Simulation summary

According to r²SCAN, AuSn$_{5}$Ge (space group R$\bar{3}$m) has a density of 6.86 g/cm³, an energy above competing phases of 39 meV/atom, a cohesive energy of 3.37 eV/atom and a states at Fermi level of 0.14 per eV per atom.
At the r²SCAN level, MnIr$_{3}$O$_{8}$ (space group Immm) shows a density of 10.21 g/cm³, a cohesive energy of 5.14 eV/atom and a states at Fermi level of 0.353 per eV per atom.